Simulation summary

Formula & Space group & Method & Calculated minimum direct energy gap [eV] & Z(VBM) & QP renormalization factor Z_CBM & Calculated band gap including spin-orbit coupling [eV] & Calculated minimum vertical band gap in the presence of SOC [eV] \\
\hline
triclinic AuPS₄ & P1̄, triclinic & GW (G0W0@r2SCAN) & 2.80 & 0.74 & 0.76 & 2.37 & 2.82 \\